4H-silicon carbide in P63mc, Fe on the Si site (FeSi), 4H polytype, charge 0, spin 2, on the hexagonal site of Si, about Cs symmetry, nucleus: C with 3 Si at 1.86 Å and 1 Fe at 1.98 Å, 1.98 Å from the atom with the most spin by PBEsol on HSE06 geometries -> A_iso(¹³C) 5.58 MHz, dipolar ¹³C hyperfine coupling constant T (A∥ = a_iso + 2T) 3.44 MHz, spin-up minus spin-down electron count in the atom's Voronoi cell 0.186 electrons
diamond (carbon), substitutional Cl (ClC), charge +2, spin 1/2, about C3v symmetry, nucleus: C with 3 C at 1.48 Å and 1 Cl at 2.05 Å, with the most spin by HSE -> A_iso(¹³C) 131 MHz, dipolar ¹³C hyperfine coupling constant T (A∥ = a_iso + 2T) 72.1 MHz, spin-up minus spin-down electron count in the atom's Voronoi cell 0.582 electrons, PAW-sphere s spin population of the atom 0.031 electrons, PAW-sphere p spin population of the atom 0.390 electrons